rev-vdW-DF2 predicts that the conversion of adsorbed Ir(CH₂CHCH₂)₃ and adsorbed hydrogen into adsorbed Ir(CH₂CHCH₂)₂ and adsorbed CH₃CHCH₂ on Ir(111) (remark: this method missed its lab check; only an estimate, as no saddle converged) has an E_TS − E_IS, with the reactants adsorbed separately as the initial state of 0.83 eV.

r²SCAN+rVV10//rev-vdW-DF2 gives the reaction Ru(Me-amd)2(CO)2* + H* → Ru(Me-amd)(CO)2* + HMe-amd* on Ru(10-15) (HMe-amd: N,N'-dimethylacetamidine, Me-amd: N,N'-dimethylacetamidinate) (remark: the same calculation in rev-vdW-DF2 missed its lab check; a lower path, on which other bonds change too, may exist; only an estimate, as no saddle converged; further bonds break past the saddle) an E_TS − E_IS, with the reactants adsorbed separately as the initial state of 1.29 eV.

r²SCAN+rVV10//rev-vdW-DF2 gives the reaction N2H4* + Br* → NH2NH* + HBr* on Mo(110) (remark: the same calculation in rev-vdW-DF2 missed its lab check; only an estimate, as no saddle converged) an E_TS − E_IS, with the reactants adsorbed separately as the initial state of 2.03 eV.

RPBE//rev-vdW-DF2 gives the conversion of adsorbed NH₃ and adsorbed fluorine into adsorbed NH₂ and adsorbed HF on Rh(111) (remark: a lower minimum lies just before the saddle) an E_TS − E_IS, with the reactants adsorbed separately as the initial state of 0.64 eV.